Simulation summary

Formula & Symmetry & Theory & Remark & Hole mass (harmonic mean over directions) [m_e] \\
\hline
Ba₃In₃Ge₂SbO₁₄ & P321 & PBEsol & doubtful & 3.715 \\
ScGa4AlSb6 & P3m1 & PBEsol & - & 0.141 \\
Rb2SBr4 & I4/mmm & r²SCAN & doubtful & 6.654 \\
MgZnSeTe & R3m & r²SCAN & - & 0.295 \\